Q: What does DFT (PBEsol) give for Bi at the Te position (Bi_Te) in rock-salt SnTe [#225] (substituted fraction x = 1/16)?
A: The lattice constant a is 6.277 Å, the mean distance from the doped site to its 6 nearest neighbours is 3.107 Å and the change in volume per atom is -0.723 %.

Q: What does r2SCAN meta-GGA give for Y at the Ir position (Y_Ir) in L10 NbIr (substituted fraction x = 1/16)?
A: The lattice constant a is 2.893 Å, the lattice constant c is 3.885 Å, the mean distance from the doped site to its 12 nearest neighbours is 2.976 Å and the change in volume per atom is 2.662 %.

Task: estimate the DFT (PBEsol) result for TiCoAs [#62].
Answer: lattice constant a 6.147 Å, lattice constant b 3.661 Å and lattice constant c 6.967 Å

Q: What does r2SCAN meta-GGA give for Ca6NbO8 [#139]?
A: The lattice constant a is 6.722 Å and the lattice constant c is 9.506 Å.

Q: What does r2SCAN meta-GGA give for NiSi [#123]?
A: The lattice constant a is 2.583 Å, the lattice constant c is 3.277 Å, the density is 6.593 g/cm³, the mean distance to the nearest neighbour is 2.453 Å and the shortest distance between two atoms is 2.453 Å.
In experiments on NiSi (Pnma), the density is 5.92 g/cm³.

Q: What does r2SCAN meta-GGA give for As at the Ge position (As_Ge) (site 1 of 3) in Ge3Si [#51] (substituted fraction x = 1/24)?
A: The lattice constant a is 3.961 Å, the lattice constant b is 3.983 Å, the lattice constant c is 11.21 Å, the mean distance from the doped site to its 4 nearest neighbours is 2.499 Å and the change in volume per atom is 0.317 %.

Q: What does HSE06 hybrid DFT give for Pt at the Mg position (Pt_Mg) in orthorhombic MgGeN2 (substituted fraction x = 1/8)?
A: The lattice constant a is 5.478 Å, the lattice constant b is 6.741 Å, the lattice constant c is 5.097 Å, the mean distance from the doped site to its 4 nearest neighbours is 2.221 Å and the change in volume per atom is 0.562 %.

Q: What does r2SCAN meta-GGA give for Sc2Ga2AlN5 [#12]?
A: The lattice constant a is 10.05 Å, the lattice constant b is 3.033 Å and the lattice constant c is 7.448 Å.

Task: estimate the r2SCAN meta-GGA result for Sr2RuGaN [#123].
Answer: lattice constant a 5.374 Å and lattice constant c 3.804 Å

Q: What does r2SCAN meta-GGA give for HfFe4Ge2 [P42/mnm]?
A: The lattice constant a is 7.003 Å, the lattice constant c is 3.989 Å, the density is 9.290 g/cm³, the mean distance to the nearest neighbour is 2.489 Å and the shortest distance between two atoms is 2.423 Å.

Q: What does r2SCAN meta-GGA give for Sc at the In position (Sc_In) in InTe [#225] (substituted fraction x = 1/16)?
A: The lattice constant a is 6.238 Å, the mean distance from the doped site to its 6 nearest neighbours is 2.979 Å and the change in volume per atom is 0.367 %.

Task: estimate the r2SCAN meta-GGA result for In3Al3N4P2 [#1].
Answer: lattice constant a 3.506 Å, lattice constant b 5.855 Å and lattice constant c 9.420 Å

Q: What does DFT (PBEsol) give for Mn3Al2B2 [Cmmm]?
A: The lattice constant a is 2.855 Å, the lattice constant b is 17.11 Å, the lattice constant c is 2.815 Å, the density is 5.804 g/cm³, the mean distance to the nearest neighbour is 2.107 Å and the shortest distance between two atoms is 1.736 Å.

Q: What does HSE06 hybrid DFT give for Cu at the Cd position (Cu_Cd) in CdSnGe2O7 [#74] (substituted fraction x = 1/4)?
A: The lattice constant a is 6.628 Å, the lattice constant b is 7.033 Å, the lattice constant c is 9.795 Å and the change in volume per atom is -1.234 %.

Q: What does r2SCAN meta-GGA give for Sc2PBi [#160]?
A: The lattice constant a is 3.815 Å, the lattice constant c is 21.55 Å, the density is 6.048 g/cm³, the mean distance to the nearest neighbour is 2.736 Å and the shortest distance between two atoms is 2.613 Å.

Q: What does r2SCAN meta-GGA give for MgY3Sc3Se8 [#166]?
A: The lattice constant a is 7.878 Å and the lattice constant c is 19.48 Å.